Simulation summary

H-covered Al(111) at a coverage of 3.6 H atoms/nm², starting from the clean surface (0.83 nm² supercell) was studied in r²SCAN+rVV10 (remark: from a provisional projection), where its mean H-Al ICOHP (added H bonded to 3 Al, in an fcc hollow) equals -1.99 eV and its mean H-Al bond order ICOBI (added H bonded to 3 Al, in an fcc hollow) equals 0.26.